DFT results

r²SCAN+D3(BJ) run on Au4 Mg3 Y2 (10-10) surface [#164], d_slab = 8.2 Å finished: theoretical bandgap = 0.00 eV